First-principles data

1. GeSi3 (P-4m2), Sn on Si's site, an ordered alloy, on the 2g site with 2 Si + 2 Ge neighbours at a mean 2.38 Å: r²SCAN with HSE06 band edges (remark: this method missed its lab check) only stable charge 0.00 e
2. tetragonal lead titanate (P4mm, No. 99), Hf replacing Ti: DFT-HSE06 only stable charge 0.00 e
3. zinc-blende GeSi, Pb replacing Ge: DD-RSH-CAM only stable charge 0.00 e
4. silicon-I, Pt interstitial: DFT-HSE06 (remark: a lower state may be missing; a further charge may be stable; this method missed its lab check) only stable charge 0.00 e
5. rhombohedral Sb2Te3 (R-3m), O on Te's site, on the 6c site with 3 Sb neighbours at a mean 3.00 Å: r²SCAN+rVV10 with HSE06 band edges (remark: a lower state may be missing; this method missed its lab check) only stable charge 0.00 e
6. 2H-molybdenum disulfide, Se replacing S: DD-RSH-CAM only stable charge 0.00 e
7. zinc-blende GaSb (F-43m), Er on Ga's site: DFT-HSE06 only stable charge 0.00 e
8. zinc-blende indium arsenide (F4̄3m, No. 216), B replacing In: r²SCAN+rVV10 with HSE06 band edges (remark: this method missed its lab check) only stable charge 0.00 e
9. α-germanium, Ar interstitial: DD-RSH-CAM (remark: a lower state may be missing; this method missed its lab check) only stable charge 0.00 e
10. CuAu-I GaAlAs₂, Bi replacing As, alloy with ordered site occupancies: DD-RSH-CAM (remark: a further charge may be stable) only stable charge 0.00 e